[PET-OMat-S (machine-learned potential)] Ag5W3 in Im-3m: C11 = 127.2 GPa, C12 = 175.4 GPa, C44 = 98.39 GPa, largest normal-mode wavenumber at the simulation cell's Brillouin-zone center = 182.6 cm^-1